DFT results

[rev-vdW-DF2//r2SCAN+rVV10] PbF2(s) (space group Fm-3m), etch reaction PbF2(s) + HCOOH(g) → PbF(HCOO)(g) + HF(g) (remark: only r2SCAN+rVV10 has a lab check's verdict): overall reaction energy per atom removed = 2.06 eV
[rev-vdW-DF2//r2SCAN+rVV10] Y2O3(s) (space group Ia-3), etch reaction 1/2 Y2O3(s) + 3 HCl(g) + 2 CH3CN(g) → YCl3(CH3CN)2(g) + 1.5 H2O(g) (remark: only r2SCAN+rVV10 has a lab check's verdict): overall reaction energy per atom removed = -0.98 eV
[ωB97M-V//r2SCAN+rVV10] fluorinated (-111)-oriented slab of monoclinic ZrO2 with 18.0 × 10¹⁴ fluorine atoms per cm², reaction Zr* + 4 F* + 3 Zn(C2H5)2(g) → Zr vacancy + ZrF(C2H5)3(g) + 3 ZnF(C2H5)(g) at a top Zr atom (originally bonded to 6 F; already out on the surface, 6.4 Å from its lattice site), on a reconstructed surface, cell area 1.33 nm² (remark: r2SCAN+rVV10 missed its lab check on which materials etch; the last uptake includes an O atom's return to its site; the surface has many rebuilt forms, and lower ones may exist; the surface is metastable, as it has a lower form): overall reaction energy per atom removed = 6.27 eV
[rev-vdW-DF2//r2SCAN+rVV10] ZnF2(110), reaction Zn* + 2 F* + Hdmae(g) → Zn vacancy + ZnF(dmae)(g) + HF(g) (dmae = 2-dimethylaminoethoxide) at a top Zn atom (originally bonded to 5 F), 1.65 nm² cell (remark: r2SCAN+rVV10 missed its lab check on which materials etch): overall reaction energy per atom removed = 2.83 eV
[HSE06-D3(BJ)//r2SCAN+rVV10] HfF4(-111) surface, reaction Hf* + 4 F* + Si(CH3)3(OCH3)(g) → Hf vacancy + HfF3(OCH3)(g) + SiF(CH3)3(g) at a top Hf atom (originally bonded to 6 F), surface area of 1.78 nm² per cell (remark: r2SCAN+rVV10 missed its lab check on which materials etch): overall reaction energy per atom removed = 2.60 eV
[RPBE//r2SCAN+rVV10] MgF2(110) surface, reaction Mg* + 2 F* + C2H6(g) → Mg vacancy + MgF(C2H5)(g) + HF(g) at a top Mg atom (originally bonded to 5 F), surface area of 1.58 nm² per cell (remark: r2SCAN+rVV10 missed its lab check on which materials etch): overall reaction energy per atom removed = 6.46 eV
[HSE06-D3(BJ)//r2SCAN+rVV10] β-phase ZrF4(-111), reaction Zr* + 4 F* + 4 Si(CH3)3(OCH3)(g) → Zr vacancy + Zr(OCH3)4(g) + 4 SiF(CH3)3(g) at a top Zr atom (originally bonded to 6 F), surface area of 1.80 nm² per cell (remark: r2SCAN+rVV10 missed its lab check on which materials etch): overall reaction energy per atom removed = 2.12 eV
[r2SCAN+rVV10] 6-fold site of α-AlF3(01-12), reaction Al* + 3 F* + 2 Hhfac(g) → Al vacancy + AlF(hfac)2(g) + 2 HF(g) at a top Al atom (originally bonded to 6 F), surface area of 1.92 nm² per cell (remark: this method missed its lab check on which materials etch): overall reaction energy per atom removed = 4.69 eV
[HSE06-D3(BJ)//r2SCAN+rVV10] ZrF4 (amorphous), reaction Zr* + 4 F* + NH3(g) → Zr vacancy + ZrF4(NH3)(g) at a top Zr atom (originally bonded to 6 F), surface area of 1.39 nm² per cell (remark: not checked against measurements; one site of one small amorphous model): overall reaction energy per atom removed = 1.73 eV
[r2SCAN+rVV10] amorphous GaF3, reaction Ga* + 3 F* + H(Me2amd)(g) → Ga vacancy + GaF2(Me2amd)(g) + HF(g) (Me2amd = N,N'-dimethylacetamidinate) at a top Ga atom (originally bonded to 5 F), 1.39 nm² cell (remark: this method missed its lab check on which materials etch; one site of one small amorphous model): overall reaction energy per atom removed = 2.37 eV
[RPBE//r2SCAN+rVV10] MnCl2(10-14) surface, reaction Mn* + 2 Cl* + 2 CH3OH(g) → Mn vacancy + Mn(OCH3)2(g) + 2 HCl(g) at a top Mn atom (originally bonded to 5 Cl), surface area of 1.58 nm² per cell (remark: r2SCAN+rVV10 missed its lab check on which materials etch): overall reaction energy per atom removed = 2.76 eV
[r2SCAN+rVV10] fluorinated rutile SnO2(110), with 9.3 F per nm², reaction Sn* + 4 F* + 3 C2H6(g) → Sn vacancy + SnF(C2H5)3(g) + 3 HF(g) at a top Sn atom (originally bonded to 5 O and 1 F), 1.29 nm² cell (remark: this method missed its lab check on which materials etch; sensitive to the slab's thickness): overall reaction energy per atom removed = 8.19 eV
[rev-vdW-DF2//r2SCAN+rVV10] CoF2(110) surface, reaction Co* + 2 F* + Hhfac(g) → Co vacancy + CoF(hfac)(g) + HF(g) at a top Co atom (originally bonded to 5 F), surface area of 1.25 nm² per cell (remark: r2SCAN+rVV10 missed its lab check on which materials etch; its electronic state is in doubt): overall reaction energy per atom removed = 2.47 eV
[HSE06-D3(BJ)//r2SCAN+rVV10] amorphous HfOF2, reaction Hf* + 4 F* + 2 H2(g) → Hf vacancy + HfH2F2(g) + 2 HF(g) at a top Hf atom (originally bonded to 6 F), 1.39 nm² cell (remark: r2SCAN+rVV10 missed its lab check on which materials etch; one site of one small amorphous model): overall reaction energy per atom removed = 6.65 eV
[RPBE//r2SCAN+rVV10] CdF2(111) surface, reaction Cd* + 2 F* + pyridine(g) → Cd vacancy + CdF2(py)(g) (py = pyridine) at a top Cd atom (originally bonded to 7 F), surface area of 1.50 nm² per cell (remark: not checked against measurements): overall reaction energy per atom removed = 1.79 eV
[rev-vdW-DF2//r2SCAN+rVV10] SnF4(001) surface, reaction Sn* + 4 F* + 4 C2H6(g) → Sn vacancy + Sn(C2H5)4(g) + 4 HF(g) at a top Sn atom (originally bonded to 6 F), surface area of 1.65 nm² per cell (remark: r2SCAN+rVV10 missed its lab check on which materials etch): overall reaction energy per atom removed = 6.41 eV
[HSE06-D3(BJ)//r2SCAN+rVV10] NiF2(s) (space group P42/mnm), etch reaction NiF2(s) + 2 PMe3(g) → NiF2(PMe3)2(g) (remark: only r2SCAN+rVV10 has a lab check's verdict): overall reaction energy per atom removed = 0.55 eV
[rev-vdW-DF2//r2SCAN+rVV10] BaF2(111) surface, reaction Ba* + 2 F* + 2 C2H6(g) → Ba vacancy + Ba(C2H5)2(g) + 2 HF(g) at a top Ba atom (originally bonded to 7 F), surface area of 1.48 nm² per cell (remark: r2SCAN+rVV10 missed its lab check on which materials etch): overall reaction energy per atom removed = 11.22 eV
[rev-vdW-DF2//r2SCAN+rVV10] ScF3(100) at its sixfold site, reaction Sc* + 3 F* + 3 Ga(NMe2)3(g) → Sc vacancy + Sc(NMe2)3(g) + 3 GaF(NMe2)2(g) at a top Sc atom (originally bonded to 6 F), 1.62 nm² cell (remark: r2SCAN+rVV10 missed its lab check on which materials etch; includes a rearrangement of the surface; the vacancy's form may be peculiar to r2SCAN+rVV10): overall reaction energy per atom removed = 6.22 eV
[HSE06-D3(BJ)//r2SCAN+rVV10] F-terminated β-Ga2O3(010) (11.6 F/nm²), reaction Ga* + 3 F* + en(g) → Ga vacancy + GaF3(en)(g) (en = ethylenediamine) at a top Ga atom (originally bonded to 3 F and 2 O), surface area of 1.37 nm² per cell (remark: not checked against measurements; the surface is metastable, as it has a lower form): overall reaction energy per atom removed = 2.34 eV
[rev-vdW-DF2//r2SCAN+rVV10] LaCl3(10-10), reaction La* + 3 Cl* + 2 PEt3(g) → La vacancy + LaCl3(PEt3)2(g) at a top La atom (originally bonded to 8 Cl), 1.96 nm² cell (remark: not checked against measurements): overall reaction energy per atom removed = 2.30 eV
[HSE06-D3(BJ)//r2SCAN+rVV10] LiF(100) surface, reaction Li* + F* + iPrOH(g) → Li vacancy + Li(OiPr)(g) + HF(g) at a top Li atom (originally bonded to 5 F), surface area of 1.18 nm² per cell (remark: r2SCAN+rVV10 missed its lab check on which materials etch): overall reaction energy per atom removed = 4.91 eV
[RPBE//r2SCAN+rVV10] (100) surface of δ-ZnCl2, reaction Zn* + 2 Cl* + 2 HI(g) → Zn vacancy + ZnI2(g) + 2 HCl(g) at a top Zn atom (originally bonded to 4 Cl), surface area of 1.82 nm² per cell (remark: r2SCAN+rVV10 missed its lab check on which materials etch): overall reaction energy per atom removed = 0.65 eV